DFT results

C14 ScFe2, substitutional Mn impurity at the Fe site (MnFe) (site 1 of 2), dopant: Mn, 12.5% | GGA-PBEsol | density of states N(E) averaged over approximately EF ± 0.4 eV 0.987 states/eV per atom | spin polarization near EF 3.01 % | total spin magnetic moment of the cell 8.504 μB | highest spin magnetic moment among all atomic sites 1.336 μB
fluorite-type PtGa2 [Fm-3m] | GGA-PBEsol (remark: doubtful) | density of states N(E) averaged over approximately EF ± 0.4 eV 0.436 states/eV per atom